Calculated properties

Within HSE, the neutral Se vacancy in Pd3Pb2Se2 in R-3m, No. 166 (28-atom cell, chemical potentials of the pure elements) (remark: doubtful: it includes the strain energy of another functional's geometry) is found to have a formation energy of 2.33 eV.
Within GGA-PBEsol, a neutral V vacancy in Zr2VPt in P4/mmm (32-atom cell, from the pure elements) (remark: doubtful: the cells may be in different spin or electronic states, so their differences needn't come from the stated change) is found to have a formation energy of 1.15 eV.
Within r²SCAN, a neutral N interstitial in Zr2Rh3Si in R-3m (24-atom cell, from the pure elements) is found to have a formation energy of -0.08 eV.
Within HSE, a neutral Ta-on-Sn antisite in Ta3Sn in P4/mmm (32-atom cell, Ta-rich) (remark: doubtful: it includes the strain energy of another functional's geometry) is found to have a formation energy of -0.07 eV.
The neutral Cs vacancy in Cs2PtCl4 in P4/mmm, No. 123 (28-atom cell, chemical potentials of the pure elements) was studied in PET-OMat-S (machine-learned potential), where its formation energy equals 3.68 eV.
A neutral Cd vacancy (site 2 of 3) in Cd5STe4 in I-4m2 (30-atom cell, from the pure elements) was studied in r²SCAN, where its formation energy equals 3.07 eV.
A neutral Sr-on-Ca antisite defect (site 2 of 3) in SrCa5Ag6 in P2/m, No. 10 (24-atom cell, chemical potentials of the pure elements) was studied in r²SCAN, where its formation energy equals 0.11 eV.
Within GGA-PBEsol, the neutral Ag self-interstitial in BaAgAuSnSe4 in C2, No. 5 (32-atom cell, chemical potentials of the pure elements) is found to have a formation energy of 1.09 eV.
A neutral W vacancy in WMoS3Se in Imm2 (24-atom cell, from the pure elements) was studied in HSE06+D3(BJ) (remark: doubtful: it includes the strain energy of another functional's geometry), where its formation energy equals 6.11 eV.
A neutral Br-on-I antisite defect in Mn2Cl2BrI in Cm, No. 8 (24-atom cell, chemical potentials of the pure elements) was studied in SOGGA (remark: doubtful: it includes the strain energy of another functional's geometry), where its formation energy equals -0.52 eV.
Within GGA-PBEsol, a neutral Sn-on-Au antisite defect in SrAu2ZnSn in I-4m2, No. 119 (25-atom cell, chemical potentials of the pure elements) is found to have a formation energy of 0.31 eV.
A neutral W vacancy (site 3 of 3) in W2Se3Te in P-6m2 (36-atom cell, from the pure elements) was studied in SevenNet-0 (machine-learned potential) (remark: doubtful: it includes the strain energy of another functional's geometry), where its formation energy equals 2.72 eV.